Calculated properties

Ra2ZnGe2O7 [P-421m] was studied in r2SCAN, where its average Ra Bader charge equals 1.68 e, its average Zn Bader charge equals 1.34 e, its average Ge Bader charge equals 2.40 e and its average O Bader charge equals -1.36 e. Within r²SCAN+rVV10, SrEuI4 [P2/m] is found to have an average Sr Bader charge of 1.54 e, an average Eu Bader charge of 1.47 e and an average I Bader charge of -0.75 e. AuPdScY [F$\bar{4}$3m, no. 216] was studied in r2SCAN, where its average Y Bader charge equals 1.72 e, its average Sc Bader charge equals 1.60 e, its average Pd Bader charge equals -1.54 e and its average Au Bader charge equals -1.78 e. Within r²SCAN+rVV10, C$_{16}$H$_{13}$NO [P$\bar{1}$, no. 2] is found to have an average C Bader charge of 0.09 e, an average H Bader charge of 0.09 e, an average O Bader charge of -1.26 e and an average N Bader charge of -1.37 e. Zn$_2$SrCs$_3$F$_9$ [P$\bar{3}$m1, no. 164] was studied in r2SCAN, where its average Cs Bader charge equals 0.91 e, its average Sr Bader charge equals 1.70 e, its average Zn Bader charge equals 1.51 e and its average F Bader charge equals -0.83 e. Within r²SCAN+rVV10, C$_{32}$H$_{28}$Cl$_2$CuN$_4$O$_2$ [P$\bar{1}$, no. 2] is found to have an average N Bader charge of -1.30 e, an average H Bader charge of 0.07 e, an average Cu Bader charge of 1.08 e, an average C Bader charge of 0.19 e, an average O Bader charge of -1.20 e and an average Cl Bader charge of -0.65 e. Sc$_2$CSb [R$\bar{3}$m, no. 166] was studied in r2SCAN, where its average Sc Bader charge equals 1.65 e, its average C Bader charge equals -2.26 e and its average Sb Bader charge equals -1.04 e. Au$_2$ThGe$_2$ [I4/mmm, no. 139] was studied in r2SCAN, where its average Th Bader charge equals 1.90 e, its average Au Bader charge equals -0.80 e and its average Ge Bader charge equals -0.15 e. Within r2SCAN, TaBaF₇ [#205] is found to have an average Ba Bader charge of 1.80 e, an average Ta Bader charge of 3.29 e and an average F Bader charge of -0.73 e. Within r2SCAN, Ag$_5$Mg$_3$ [P4/mmm, no. 123] is found to have an average Mg Bader charge of 1.56 e and an average Ag Bader charge of -0.94 e. Within r2SCAN, NaHgCdF6 [Pc] is found to have an average Na Bader charge of 0.91 e, an average Hg Bader charge of 1.61 e, an average Cd Bader charge of 1.53 e and an average F Bader charge of -0.68 e. Within r2SCAN, InPd$_2$Ba [P6$_3$/mmc, no. 194] is found to have an average Ba Bader charge of 1.27 e, an average Pd Bader charge of -0.76 e and an average In Bader charge of 0.25 e.